According to r²SCAN+D4, a wurtzite MgO(11-20) slab [P6_3mc] (6.6 Å thick) has an E_vac − E_CBM of 2.15 eV. As measured, MgO (Fm-3m) has an electron affinity of 1 eV.